DFT results

(101) surface of α-cristobalite SiO₂ with a single-silanol density of 4.9 nm⁻², surface O atom (bonded to Si, and to Sb of the adsorbate; 0.3 Å below the adsorbate-free surface's top heavy atom) beside the adsorbed product of the step O-Sb(OEt)2* + H2O → O-Sb(OH)(OEt)* + EtOH (earlier: Sb(OEt)3 binds at O-H and loses OEt as EtOH), adsorbate coverage of 0.61 per nm² by r²SCAN+rVV10 (remark: the product may have lower forms) => d(O–Si) 1.61 Å, O–Sb bond length to the adsorbate 1.93 Å